Simulation summary

formula  symmetry  system  functional  remark  highest phonon wavenumber at q = 0 (without LO–TO splitting) [cm^-1]
SrCu₂O₂  I4₁/amd  +1.6% [110] uniaxial strain, lateral dimensions fixed  r2SCAN  without LO-TO splitting  601
NbRhGe  F4̄3m  -  r2SCAN  without LO-TO splitting  244
NiSn  Pmmn  -  PET-MAD-S 1.6 (machine-learned potential)  without LO-TO splitting  236
gamma′-Ni₃Al  Pm3̄m  (001) biaxial strain, ε = +0.8%  r2SCAN  without LO-TO splitting  344
Mg₃ZnGe₂O₈  R3̄m  -  PET-OMAD-S (machine-learned potential)  without LO-TO splitting  741
KGaGeS₄  I4̄  -  MACE-MPA-0 (machine-learned potential)  without LO-TO splitting  354
Ta₃AlC₂ MAX phase  -  [0001] axis strained uniaxially by +1.5%  PET-OMAD-S (machine-learned potential)  without LO-TO splitting  653
Zr₃InN  Pmmm  -  PBEsol  without LO-TO splitting  572
In₂Ga₃N₄Sb  R3m  -  PET-MAD-S 1.6 (machine-learned potential)  without LO-TO splitting  703
GdSnN  P4/nmm  under an applied pressure of 2 GPa  MACE-MPA-0 (machine-learned potential)  without LO-TO splitting  502
FeZn₅  R32  -  SevenNet-l3i5 (machine-learned potential)  not the ground state; without LO-TO splitting  209
Rb2MnCl4Br2  I4/mmm  on the lattice of K2MnCl4Br2  PET-OMat-S (machine-learned potential)  without LO-TO splitting  332